Computed values

Task: estimate the HSE06 (partly with r2SCAN force constants) + T-matrix and Boltzmann transport result for a Cu substitutional in diamond (C) (q = -1, S = 2/2, without phonon–carrier scattering, n_def = 1×10²⁰ cm⁻³) (remark: the same calculation in r2SCAN missed its lab check on dopants that give free carriers; leaves out scattering by the defect's spin or reorientation; rough, as its spin state depends on the k-points).
Answer: kL (T = 300 K, boundary scattering length 20 nm) 60.7 W/m-K, kL (T = 300 K, boundary scattering length 100 nm) 150 W/m-K and kL (T = 300 K, boundary scattering length 1000 nm) 255 W/m-K

Q: What does HSE06 (partly with r2SCAN force constants) + T-matrix and Boltzmann transport give for a Br-on-N substitution in wurtzite AlN (P63mc) (charge state +2, free-carrier scattering neglected, defect concentration 1 × 10²⁰ cm⁻³, directionally averaged) (remark: the same calculation in r2SCAN missed its lab check on dopants that give free carriers)?
A: The κ_lat at room temperature with the defects modeled as pure mass disorder is 159 W/m-K.

Task: estimate the r2SCAN + T-matrix and Boltzmann transport result for a Hf-on-C substitution in 3C-SiC (F-43m) (q = 0, Hf displaced into an interstitial–vacancy-like geometry, n_def = 1 × 10²⁰ cm⁻³) (remark: this method missed its lab check; may not be converged in the phonon mesh).
Answer: κ_lat at room temperature with the defects modeled as pure mass disorder 169 W/m-K and lattice thermal conductivity at room temperature with defect scattering from force-constant changes only 203 W/m-K

Task: estimate the HSE06 (partly with r2SCAN force constants) + T-matrix and Boltzmann transport result for a Mg-on-Be substitution in wurtzite BeO (P63mc) (charge state -2, free-carrier scattering neglected, defect concentration 1 × 10²⁰ cm⁻³, directionally averaged) (remark: the same calculation in r2SCAN missed its lab check on dopants that give free carriers; the defect's scattering is probably a little low).
Answer: kL (T = 300 K, boundary scattering length 20 nm) 34.5 W/m-K, kL (T = 300 K, boundary scattering length 100 nm) 58.6 W/m-K and kL (T = 300 K, boundary scattering length 1000 nm) 76.5 W/m-K

Task: estimate the PBEsol (partly with r2SCAN force constants) + T-matrix and Boltzmann transport result for Li at an interstitial site in corundum-type Ga2O3 (charge state +1, free-carrier scattering neglected, defect concentration 1 × 10²⁰ cm⁻³, directionally averaged) (remark: the same calculation in r2SCAN missed its lab check on dopants that give free carriers; the defect's scattering is probably a little low).
Answer: kL (T = 300 K, boundary scattering length 20 nm) 5.37 W/m-K, kL (T = 300 K, boundary scattering length 100 nm) 8.18 W/m-K and kL (T = 300 K, boundary scattering length 1000 nm) 12.0 W/m-K

Task: estimate the HSE06 (partly with r2SCAN force constants) + T-matrix and Boltzmann transport result for an Al-on-Ga substitution in rhombohedral ZnInGaO4 (R3m) (direction-averaged, ordered cell, neutral charge state) (remark: the same calculation in r2SCAN missed its lab check; the real, disordered material conducts heat much less well).
Answer: lattice thermal conductivity at room temperature for a defect concentration of 1 × 10¹⁷ cm⁻³ 25.4 W/m-K, lattice thermal conductivity κL (300 K, 1e18 defects/cm³) 25.4 W/m-K, κ_lat(300 K) at a defect concentration of 1×10¹⁹ cm⁻³ 25.3 W/m-K, lattice heat conductivity for 1 × 10²⁰ defects per cubic centimetre at room temperature 24.7 W/m-K and lattice thermal conductivity (LTC) with 1 × 10^21 defects/cm^3 at room temperature 21.1 W/m-K

Task: estimate the PBEsol (partly with r2SCAN force constants) + T-matrix and Boltzmann transport result for a Sb-on-Al substitution in B3 AlP (neutral charge state, defect density 1×10²⁰ cm⁻³) (remark: the same calculation in r2SCAN missed its lab check; from a small supercell, whose images affect the defect strongly; the force constants are rough).
Answer: kL (T = 300 K, boundary scattering length 20 nm) 8.68 W/m-K, kL (T = 300 K, boundary scattering length 100 nm) 14.9 W/m-K and kL (T = 300 K, boundary scattering length 1000 nm) 19.8 W/m-K

Q: What does HSE06 (partly with r2SCAN force constants) + T-matrix and Boltzmann transport give for a H-on-N substitution in β-Si3N4 (P63/m) (N 2c site on the threefold axis, +2 charge state, free-carrier scattering neglected, directionally averaged) (remark: the same calculation in r2SCAN missed its lab check on dopants that give free carriers; the defect's scattering is probably a little low; this method makes the pure crystal's conductivity far too high; rough, as a distortion around the defect is nearly unstable)?
A: The lattice thermal conductivity at room temperature for a defect concentration of 1 × 10¹⁷ cm⁻³ is 204 W/m-K, the lattice thermal conductivity κL (300 K, 1e18 defects/cm³) is 200 W/m-K, the κ_lat(300 K) at a defect concentration of 1×10¹⁹ cm⁻³ is 171 W/m-K, the lattice heat conductivity for 1 × 10²⁰ defects per cubic centimetre at room temperature is 93.7 W/m-K and the lattice thermal conductivity (LTC) with 1 × 10^21 defects/cm^3 at room temperature is 37.8 W/m-K.

Task: estimate the HSE06 (partly with r2SCAN force constants) + T-matrix and Boltzmann transport result for a N-on-O substitution in corundum (Al2O3) (charge state -1, free-carrier scattering neglected, defect concentration 1 × 10²⁰ cm⁻³, directionally averaged) (remark: the same calculation in r2SCAN missed its lab check on dopants that give free carriers; the defect's scattering is probably a little low).
Answer: lattice thermal conductivity at room temperature with defect scattering from force-constant changes only 36.0 W/m-K

Q: What does r2SCAN + T-matrix and Boltzmann transport give for Bi on Ga's site in wurtzite GaN (P63mc) (neutral, averaged over directions) (remark: this method missed its lab check; rough, as it's largely extrapolated to long waves)?
A: The lattice thermal conductivity (LTC) with 1 × 10^21 defects/cm^3 at room temperature is 22.5 W/m-K.

Task: estimate the r2SCAN + T-matrix and Boltzmann transport result for interstitial Al in diamond-cubic Ge (Fd-3m) (charge +1, no free-carrier scattering, 1e20 defects/cm³) (remark: this method missed its lab check on dopants that give free carriers).
Answer: κL (300 K, massless defect, IFC perturbation only) 42.2 W/m-K

Task: estimate the r2SCAN + T-matrix and Boltzmann transport result for a N-on-P substitution in ZB InP (neutral charge state, defect density 1×10²⁰ cm⁻³) (remark: this method missed its lab check).
Answer: kL (T = 300 K, boundary scattering length 20 nm) 4.13 W/m-K, kL (T = 300 K, boundary scattering length 100 nm) 10.2 W/m-K and kL (T = 300 K, boundary scattering length 1000 nm) 23.9 W/m-K